Simulation summary

When Cu2CdSnTe2S2 in Fmm2 is calculated with DFT (r2SCAN), the net spin moment is 0.00 Bohr magnetons per atom.
In experiments on PbS (Fm-3m), the density is 7.5 g/cm³ (300 K) and the cohesive energy is 574.2 kJ/mol, or 2.976 eV per atom (298.15 K, atomisation enthalpy at 298 K). When PbS in Pnma is calculated with r2SCAN+rVV10, the mass density is 7.58 g cm⁻³, the formation energy with respect to competing phases is 14 meV per atom and the atomization energy per atom is 3.75 eV/atom.